| compound | case | functional | remark | result |
|---|---|---|---|---|
| gas-phase reaction NbI5 + H2O → NbI4(OH) + HI | - | transition-state theory on r2SCAN-D4//PBE0-D3(BJ) | not checked against measurements; the barrier from the reactants' complex may be much higher | log10 of the pseudo-first-order rate coefficient (s⁻¹) at 200 °C under 100 Pa of the co-reactant 0.9; log10 of the pseudo-first-order rate coefficient (s⁻¹) at 300 °C under 100 Pa of the co-reactant 1.2; log10 of the pseudo-first-order rate coefficient (s⁻¹) at 400 °C under 100 Pa of the co-reactant 1.4 |
| gaseous RuO2 | name: ruthenium dioxide | ωB97M-V//ωB97X-D3(BJ) | - | change in cation energy upon geometry optimization from the neutral structure -0.33 eV; ΔE_relax (anion, neutral geometry → anion geometry) -0.10 eV |
| amorphous In-Ga-Zn oxide (In:Ga:Zn = 2:2:1) | In atom (bonded to 6 O at 2.11 to 2.54 Å), defect-free, quenched sample 3 | DFT-r2SCAN | such values missed their lab check, which had only other elements; a learned potential made the glass | ¹¹⁵In NMR quadrupolar coupling parameter C_Q -115 MHz; electric-field-gradient (EFG) asymmetry η 0.41 |
| polar orthorhombic (Pca21) ZrO2 with Y on 6.25% of the cation sites and F on 3.12% of the anion sites | stress-free, one quasi-random Zr30Y2O62F2 cell, uniform polarization reversal through the tetragonal structure | r2SCAN+rVV10 | - | cell volume per cation at the saddle point 34.33 Å^3; calculated energy gap (at the transition state) 4.66 eV |
| surface reaction H2O(ads) + Cl(ads) → HCl(ads) + OH(ads) on Si-terminated hexagonal MoSi2(10-11) | - | rev-vdW-DF2 | this method missed its lab check | energy barrier measured from the isolated adsorbed reactants 0.48 eV |
| 4H-SiC | P_i center, 4H polytype, charge +1 | DFT-r2SCAN | - | nearest-neighbor P–C distance 1.77 angstrom; P–C stretching force constant for the nearest C atom 17.5 eV/Å²; separation of phosphorus from its 2nd nearest neighbouring carbon atom 1.81 angstrom; P–C stretching force constant for the 2nd nearest C atom 14.0 eV/Å²; nearest-neighbor P–Si distance 2.02 angstrom; P–Si stretching force constant for the nearest Si atom 26.0 eV/Å² |
| amorphous HfO2 on monolayer MoS2 | model's 9 O atoms bonded to two Hf in the amorphous HfO2 in a stack | PBEsol on HSE06+D3(BJ) geometries | atoms' shifts narrowly missed their lab check; one small model of the interface | site-averaged O 1s XPS binding energy shift from the mean peak position inside the amorphous HfO2 (initial-state approximation) -0.53 eV; lowest initial-state O 1s BE shift with respect to the average line position inside the a-HfO2 -0.70 eV; highest initial-state O 1s CLS from the average line in the interior of the amorphous HfO2 -0.31 eV |
| atomic O adsorbed on bare W(110) | coverage 0.88 per nm² | RPA@PBEsol//r2SCAN+rVV10 | not checked against measurements; the RPA's k-mesh may be too coarse | energy of adsorption, negative when adsorption is favorable -6.61 eV |
| the aqueous equilibrium [Hf(OH)4(H2O)2] + H2PO2⁻ + H⁺ ⇌ [Hf(H2PO2)(OH)3(H2O)2] + H2O | ligand, in any protonation state: hypophosphite | DLPNO-CCSD(T)/CBS//B3LYP-D4 plus ωB97M-V/SMD solvation with no outer waters and a literature proton hydration energy | not checked against measurements, and ωB97M-V/SMD's mean absolute error on binding constants is 8.1 log units | base-10 logarithm of the equilibrium constant at 25 °C 13.7 |
| α-quartz SiO2 | V_O center, charge -1, spin 1/2, about C1 symmetry, nucleus: Si with 3 O at 1.66 to 1.70 Å and 1 Si at 2.43 Å, 2.43 Å from the atom with the most spin | DFT-HSE06 | a lower, rearranged state exists; the isotropic part lacks core polarization | weakest principal silicon-29 hyperfine coupling -570 MHz; ²⁹Si A-tensor principal component of second-largest magnitude -583 MHz; largest-magnitude principal component of A(²⁹Si) -655 MHz |
| In-Ga-Zn oxide (amorphous, 4:1:1 metal atomic ratio) | O atom (neighbours In at 2.10 Å (which has 6 O), In at 2.11 Å (5 O), Zn at 2.14 Å (4 O), In at 2.18 Å (4 O); 2.7 Å from the defect) at an O vacancy (charge 0; the missing O was bonded to 3 In and 1 Zn; nearest metals Zn at 1.9 Å, In at 2.0 Å, In at 2.1 Å, In at 2.3 Å and In at 3.7 Å) | r2SCAN ΔSCF | not checked against measurements; a learned potential made the glass; it may ionize in a larger cell | O 1s XPS binding energy shift vs. the mean over O atoms in the defect-free film 0.15 eV |
| aqueous-phase peracetic acid oxidation of the Si-Ge bond in a SiF3-GeH3 cluster representing SiGe | 3 further explicit waters, etchant at 1 mol/L, multistep oxidation | PBE0-D3(BJ)/SMD//B3LYP-D4 | this method missed its lab check; ωB97M-V's barriers for Ge and SiGe are far above those from measured etch rates | Gibbs energy of activation at 25 °C taken as the largest increase from the reactants or any preceding minimum 35.6 kJ mol⁻¹; log10 of the per-bond transition state theory rate in s⁻¹ at 25 °C in 1 M etchant 6.6 |
| the gas-phase reaction SiMe3(NHSiMe3) + HF → SiMe3F + SiMe3(NH2) | - | r2SCAN-D4//PBE0-D3(BJ) | not checked against measurements | reaction enthalpy ΔHr at T = 298 K -85.1 kJ mol⁻¹ |
| bcc-Mo Σ17(530)[001] STGB (solute: C) | interstitial, 3.46 solute atoms per nm² | DFT-r2SCAN | the solute changed the boundary's structure | shortest C–Mo interatomic distance 2.18 angstrom; Bader-analysis charge state of the carbon solute (negative = electrons gained) -1.45 e; expansion normal to the boundary relative to the clean boundary 0.08 angstrom |
| Cu2O(100) with 5.6 bridging OH/nm² (model of native copper oxide) | MoCl5 adsorbed, 1.43 nm² cell | rev-vdW-DF2//r2SCAN+rVV10 | not checked against measurements; an electron probably moves on adsorption; includes a rearrangement of the surface | energy of molecular adsorption, with negative values meaning bound -1.85 eV |
| SiCl3N(CH3)2* → N(CH3)2* + SiCl3* over the Si-terminated (011) facet of IrSi (b < a < c) | - | r2SCAN+rVV10//rev-vdW-DF2 | not checked against measurements | reaction energy with each species adsorbed separately -1.08 eV |
| N(ads) on bare p(2×2) Si(100) with buckled Si–Si dimers | coverage 0.85 per nm² | HSE06-D3//r2SCAN+rVV10 | the same calculation in r2SCAN+rVV10 missed its lab check | energy of adsorption, negative when adsorption is favorable -5.12 eV; adsorption energy using one-half the total energy of free N2 as the zero -0.22 eV |
| isolated rhodium adatom at a B step on Rh(111) | - | transition-state theory on r2SCAN+rVV10 with PBEsol's prefactor | this method missed its lab check on barriers; the slab's magnetism may be an artefact | step-edge diffusion hop rate per path along the lower side of the step at 25 °C 120 s⁻¹; step-edge diffusion hop rate per path along the lower side of the step at 100 °C 13000 s⁻¹; step-edge diffusion hop rate per path along the lower side of the step at 250 °C 2.7e+06 s⁻¹; step-edge diffusion hop rate per path along the lower side of the step at 400 °C 5.2e+07 s⁻¹ |
| polar orthorhombic (Pca2_1) Hf0.5Zr0.5O2, Al on 6.25% of cation sites, Gd on 6.25% of cation sites, compensating O vacancies on 3.12% of O sites | stress-free, one quasi-random Hf14Zr14Al2Gd2O62 cell | DFT (LDA) | not checked against measurements; uncertain, as one strain is very soft | VRH bulk modulus 196 GPa; arithmetic mean of the Voigt and Reuss shear moduli 57 GPa |
| perovskite (SrTiO3)_4 containing 1 substitutional Zr at Ti positions | (001) film clamped to the lattice of SrVO3, space group P4 | DFT-PBEsol | not checked against measurements; for one orientation of the dopants | calculated energy gap 2.28 eV |
| gas-phase dissociative ionization e⁻ + SiHEt → SiEt⁺ + H + 2 e⁻ | - | ωB97M-V//ωB97X-D3(BJ) | not checked against measurements | thermochemical threshold at 0 K 9.83 eV |
| the reaction SiH2CH2CHCH2* → SiHCH2CHCH2* + H* on Ni/Si-terminated NiSi(111) | - | optB88-vdW//rev-vdW-DF2 | the same calculation in rev-vdW-DF2 missed its lab check; the barrier may be too low, as DFT didn't follow the whole path | activation barrier relative to the adsorbed reactant 0.55 eV |
| an isolated pair of neutral Sc and Tl atoms | lowest electronic state found, relative to the separate atoms | scalar-relativistic MP2 | not checked against measurements; lacks spin-orbit coupling, which matters here | E_int at R = 1.8 Å 8.462 eV; E_int at R = 2.2 Å 1.479 eV; E_int at R = 2.4 Å 0.264 eV; E_int at R = 2.6 Å -0.243 eV |
| acetic acid adsorbed on fluorinated anatase TiO2(101), with 5.2 terminal F and 5.2 bridging F per nm² | coverage 0.86 per nm², intact | r2SCAN+rVV10 | - | d_min(O_ads-Ti_surf) 2.14 angstrom; shortest O-H···F hydrogen bond length, from adsorbate H to acceptor F 1.67 angstrom; largest change in d(C–O) from the free to the adsorbed molecule -0.049 angstrom; largest change in d(O–H) from the free to the adsorbed molecule 0.016 angstrom; largest C-C bond length change, adsorbed minus free molecule -0.015 angstrom |